Computed values

With LAK ΔSCF on r2SCAN geometries, we obtain for a Zn atom (neighbours O at 1.92, 1.94, 2.02 and 2.03 Å; nearest metal Ga at 3.06 Å; 2.67 Å from the defect) at interstitial H (charge +1; as a hydroxyl; nearest metals Zn at 2.5 Å, Zn at 2.5 Å, In at 2.6 Å, Zn at 2.7 Å and Ga at 3.1 Å) in amorphous InGaZnO4 (remark: not checked against measurements; a learned potential made the glass; includes a lasting rearrangement of the glass; without the cell's charged background, about 0.2 eV higher per unit of positive charge) a Zn 2p binding energy relative to the average for zinc in the defect-free film of -0.45 eV.